Crystal	Symmetry	Method	Computed width of the largest electronic gap close to E<sub>F</sub> [eV]	Computed energy separation between the highest filled and lowest empty states [eV]
trigonal ScGe<sub>2</sub>SbTe<sub>5</sub>	P3m1, no. 156	DFT-HSE06	0.643	0.643